Calculated properties

| Formula | Case | Functional | Surface-normal KE of Al (t = 6.62 fs) [eV] | Surface-normal KE of Al (t = 13.46 fs) [eV] | Surface-normal KE of Al (t = 19.24 fs) [eV] | Surface-normal KE of Al (t = 26.53 fs) [eV] | Surface-normal KE of Al (t = 33.54 fs) [eV] | Surface-normal KE of Al (t = 43.32 fs) [eV] |
|---|---|---|---|---|---|---|---|---|
| initially bare Al(111), then modified (added O: 10.9 per nm²) | recoil ejection of Al from the surface, kick along the outward normal to the Al atom, which has 9 Al-Al and 3 Al-O bonds to the surface and lies 0.68 Å below the highest atom, 0.83 nm² cell at 0 K, one trajectory after a recoil of 9.519 eV | r2SCAN molecular dynamics | 8.90 | 8.50 | 8.30 | 6.48 | 4.90 | 3.47 |